Calculated properties

According to r2SCAN, Li3PdSc3O8 in R-3m has a quadrupole coupling size (Sc) of 17.5 MHz and a highest NQR line (Sc) of 3.70 MHz.
According to r2SCAN+U+rVV10, BaMnBr$_{5}$ in C2/c has a quadrupole coupling size (Mn) of 25.1 MHz and a highest NQR line (Mn) of 7.51 MHz.
According to r2SCAN+U, Li4MnHfO6 in C2 has a quadrupole coupling size (Hf) of 1152 MHz and a highest NQR line (Hf) of 247 MHz.
At the r2SCAN+rVV10 level, C$_{18}$H$_{15}$BrF$_{3}$NO in P1 shows a quadrupole coupling size (N) of 3.46 MHz, a highest NQR line (N) of 2.91 MHz, a field gradient Vzz (Br) of 72.0 ×10²¹ V/m², a field gradient's asymmetry (Br) of 0.09, a quadrupole coupling size (Br) of 537 MHz and a highest NQR line (Br) of 269 MHz.